Computed values

## rhombohedral V$_6$Nb in R$\bar{3}$, no. 148
GGA-PBEsol results
cell volume per atom: 13.6 Å³/atom

## tetragonal AlBN$_2$ in P$\bar{4}$m2, no. 115
PET-OMAD-S (machine-learned potential) results
cell volume per atom: 8.0 Å³/atom

## trigonal TiNb$_3$S$_5$Se$_3$ in P3m1, no. 156
optPBE-vdW results
cell volume per atom: 21.4 Å³/atom

## LiNO2 in Imm2
AM05 results
cell volume per atom: 10.4 Å³/atom

## TiGe3C4 in P3m1
GFN1-xTB (tight binding) results
cell volume per atom: 12.2 Å³/atom

## tetragonal CoPt$_4$ in I4/m, no. 87
GGA-PBEsol results
cell volume per atom: 14.3 Å³/atom

## monoclinic SrZnIn in C2/m, no. 12
PET-OMAD-S (machine-learned potential) results
cell volume per atom: 25.6 Å³/atom

## cubic RuAu$_3$ in Pm$\bar{3}$m, no. 221
LDA results
cell volume per atom: 15.8 Å³/atom